{"compound": "N on O's site with added F near the interface of amorphous SiO2 on amorphous InGaZnO4 (model 2)", "system": "6.4 Å into the amorphous InGaZnO4 from interface 1", "method": "DFT (r2SCAN)", "remark": "one site in one model; a metastable level in HSE06; the glass itself may hold the carrier; its depth differs with its charge; the same calculation in HSE06 missed its lab check", "Fermi level above the amorphous InGaZnO4 VBM at which charge states -1 and -2 have equal formation energy [eV]": 0.22}
{"compound": "an O vacancy with added 2 H near the interface of amorphous Al2O3 on amorphous InGaZnO4", "system": "0.2 Å into the amorphous InGaZnO4 from interface 1", "method": "HISS", "remark": "one site in one model; the glass itself may hold the carrier; the passivant doesn't stay bonded at the defect; an unsure charge correction; its depth differs with its charge; the same calculation in HSE06 missed its lab check", "Fermi level above the amorphous InGaZnO4 VBM at which charge states +4 and +2 have equal formation energy [eV]": 3.02}
{"compound": "oxygen vacancy (V_O) close to the interface between amorphous HfO2 and amorphous InGaZnO4", "system": "distance to interface 1 = 1.4 Å, in a-InGaZnO4, nearest neighbors 1 × Ga, 2 × Zn", "method": "HISS", "remark": "one site in one model; a metastable level in HSE06; the glass itself may hold the carrier; includes a wider rearrangement of the stack; the carrier is trapped on other atoms nearby; not converged with the cell's size; the same calculation in HSE06 missed its lab check", "Fermi level above the amorphous InGaZnO4 VBM at which charge states +1 and 0 have equal formation energy [eV]": 3.18}